GGA-PBEsol predicts that CaRh2O4 (Cmcm) has a computed smallest direct band-gap energy E_g,dir of 0.37 eV.

HSE gives Ti₂SrO₅ (Cmcm, No. 63) a computed smallest direct band-gap energy E_g,dir of 4.73 eV.

HSE predicts that Ta₂Cs₃As₄O₁₂Cl (P1̄, No. 2) has a computed smallest direct band-gap energy E_g,dir of 4.52 eV and a computed band gap including spin-orbit coupling of 4.44 eV.

HSE gives ordered Hf₀.₅Zr₀.₅O₂ (P2/c, No. 13) a computed smallest direct band-gap energy E_g,dir of 6.13 eV.

HSE predicts that ScTb₃S₆ (Ia3̄, No. 206) (remark: 4f levels left out) has a computed smallest direct band-gap energy E_g,dir of 2.95 eV and a computed band gap including spin-orbit coupling of 2.91 eV.

HSE predicts that BeLiSb (P6₃mc, No. 186) has a computed smallest direct band-gap energy E_g,dir of 2.15 eV and a computed band gap including spin-orbit coupling of 1.29 eV.

HSE predicts that ordered Ba₂.₅Sr₃.₅ScInIr₂O₁₂ (P2, No. 3) has a computed smallest direct band-gap energy E_g,dir of 3.08 eV and a computed band gap including spin-orbit coupling of 2.89 eV.

HSE gives IrSr₂LiO₆ (I4/m, No. 87) a computed smallest direct band-gap energy E_g,dir of 0.09 eV.

HSE gives CaLi₂SiO₄ (I4̄2m, No. 121) a computed smallest direct band-gap energy E_g,dir of 7.72 eV.

HSE predicts that RhMg₂Cs₂Sb₃O₁₂ (P4̄, No. 81) has a computed smallest direct band-gap energy E_g,dir of 3.12 eV.

Experimentally, Mo3Gd2O12 (phase not stated) has a density of 4.58 g/cm³ (single crystal). HSE predicts that α-Mo₃Gd₂O₁₂ has a computed smallest direct band-gap energy E_g,dir of 4.99 eV, a mass per unit volume of 5.52 g/cc and a decomposition energy (negative if stable) of 28 meV/atom.

HSE gives Mg3Hg2Se5 (I-4m2) a computed smallest direct band-gap energy E_g,dir of 1.45 eV and a computed band gap including spin-orbit coupling of 1.35 eV.

HSE predicts that GdTlSe₂ (P6₃/mmc, No. 194) has a computed smallest direct band-gap energy E_g,dir of 2.01 eV and a computed band gap including spin-orbit coupling of 1.68 eV.

r²SCAN predicts that Si4B4O7N4H2 (C2) has a computed smallest direct band-gap energy E_g,dir of 5.32 eV.

r²SCAN gives Sc₂Zn₃N₄ (P6₃/mmc, No. 194) a computed smallest direct band-gap energy E_g,dir of 1.25 eV.

HSE predicts that ordered BaMg₀.₅Zn₁.₅As₂ (P4₂/mcm, No. 132) has a computed smallest direct band-gap energy E_g,dir of 0.57 eV and a computed band gap including spin-orbit coupling of 0.52 eV.